Task: estimate the r2SCAN result for a dilute Sc solute in Hf3AlC [Cmcm].
Answer: enthalpy of dissolution per Sc atom 0.06 eV, solution energy of Sc at the solubility limit 0.27 eV and Sc solute misfit volume ΔV 1.2 Å3

Task: estimate the r2SCAN result for a dilute Sc solute in Ta5Mo4Fe [P4/mmm].
Answer: enthalpy of dissolution per Sc atom 0.54 eV, solution energy of Sc at the solubility limit 0.88 eV and Sc solute misfit volume ΔV 1.7 Å3

Q: What does r2SCAN give for a dilute Sc solute in Zr6CN [P-31c]?
A: The enthalpy of dissolution per Sc atom is 0.23 eV, the solution energy of Sc at the solubility limit is 0.48 eV and the Sc solute misfit volume ΔV is -0.6 Å3.

Task: estimate the r2SCAN result for a dilute Sc dopant in tetragonal V5SiC2 [#140].
Answer: enthalpy of dissolution per Sc atom 0.56 eV, solution energy of Sc at the solubility limit 1.12 eV and Sc solute misfit volume ΔV 6.3 Å3